formula  symmetry  system  functional  remark  result
TiCoGe  P-62m  +3.6% biaxial strain in the (0001) plane  PBEsol+SOC  -  highest spin moment of any atom 0.470 μ_B; maximum magnitude of the site-projected orbital moment 0.024 μ_B
Mg₂AuGaS₄  I4̄2m  -  PBE0  -  atomic volume 21.9 A^3/atom
Al2AsSb  P3m1  at 1.5 GPa  r2SCAN  -  relative volume variation -2.228 %
CsScS₂  P6₃/mmc  -  LDA  -  static k value 14.8
MnMoCo₂  P4/mmm  -  SOGGA  -  total magnetic moment per atom 0.27 μ_B/atom
MgPb₅SSe₅  P2/m  +4.5% biaxial strain parallel to (001), zero out-of-plane strain  HSE06  -  lowest optical-branch frequency at the BZ center (negative for an imaginary mode) -74.65 cm-1
NbLiCu₄  F4̄3m  -  r2SCAN+SOC  -  atomic volume 13.1 A^3/atom
La2AlTe  Cmcm  -  PBEsol  -  bulk elastic modulus 54 GPa
ZnHfN₂  P3m1  under 20 GPa pressure  HSE06  -  calculated smallest direct gap 4.216 eV
Rb3Na2I5  Immm  -  HSEsol  -  calculated smallest direct gap 4.219 eV
Na₃VS₂Se₂  Cmm2  -  r2SCAN  without LO-TO splitting  highest optical phonon frequency at Γ 486 cm-1
Ti  P6/mmm  -1.2% uniaxial strain along [1-100]  spline MEAM (force field)  -  lowest optical-branch frequency at the BZ center (negative for an imaginary mode) 136.5 cm-1
CdSnZn₂Te₄  C2/m  +1% isotropic strain within the (010) plane  r2SCAN+SOC  -  N(E) within ~0.2 eV of EF 0.149 states/eV per atom
ReIr₃  P6₃/mmc  -  PET-OMat-S (machine-learned potential)  without LO-TO splitting  highest optical phonon frequency at Γ 196 cm-1
Mg2AuInSe4  Cm  -  SG4  -  formation energy from the elements -0.66 eV per atom
Zr₃Ti₆CN₂  C2/m  +2.4% isotropic strain within the (001) plane  LDA  -  N(E) within ~0.4 eV of EF 0.737 states/eV per atom; strain energy 13.91 meV per atom; average in-plane normal stress (+ tensile, − compressive) 6.379 GPa